Within r2SCAN, phosphorus substituting for carbon (PC) (next to 1 Si) in C3Ge2Si4Sn [P3m1, trigonal] (site fraction 1/9) is found to have a D(E) averaged from about 0.4 eV below to about 0.4 eV above EF of 0.168 states/eV per atom. A neutral germanium-on-silicon antisite (GeSi) (next to 5 Si and 5 W) in GeSi5W3 [Fmm2, orthorhombic] (simulation box of 27 atoms) was studied in r2SCAN, where its D(E) averaged from about 0.4 eV below to about 0.4 eV above EF equals 0.118 states/eV per atom. Within PBEsol, a neutral rhodium-on-magnesium antisite (RhMg) in MgTa4Rh5 intermetallic [P4/mmm, tetragonal] (simulation box of 40 atoms) is found to have a D(E) averaged from about 0.4 eV below to about 0.4 eV above EF of 0.850 states/eV per atom. A neutral scandium-on-iron antisite (ScFe) (site 1 of 2) in lanthanum scandium iron oxide LaScFe2O6 [R3, rhombohedral] (simulation box of 40 atoms) was studied in PBEsol, where its D(E) averaged from about 0.4 eV below to about 0.4 eV above EF equals 0.448 states/eV per atom, its spin polarization near the Fermi level equals -89.77 %, its net spin magnetic moment per cell equals 19 μB and its largest on-site spin moment equals 3.358 μB. Within mBEEF, Sc substituting for Hf in YHfGe [P4/nmm] (1 in 8) is found to have a D(E) averaged from about 0.4 eV below to about 0.4 eV above EF of 0.720 states/eV per atom. Within HSE06, Mg5AuZn2 [Fmmm] is found to have a D(E) averaged from about 0.4 eV below to about 0.4 eV above EF of 0.270 states/eV per atom. Within r2SCAN, YTiVIr2 intermetallic [F222, orthorhombic] is found to have a D(E) averaged from about 0.4 eV below to about 0.4 eV above EF of 0.711 states/eV per atom, a Hill shear modulus of 51.84 GPa, an E_Hill of 141.1 GPa, a Poisson's ratio (Hill) of 0.361, a speed of sound (longitudinal, polycrystalline) of 4.819 km s⁻¹ and a vt (polycrystal) of 2.248 km s⁻¹. A neutral indium vacancy defect (VIn) in PtPd2In intermetallic [P4/mmm, tetragonal] (simulation box of 32 atoms) was studied in r2SCAN, where its D(E) averaged from about 0.4 eV below to about 0.4 eV above EF equals 0.821 states/eV per atom.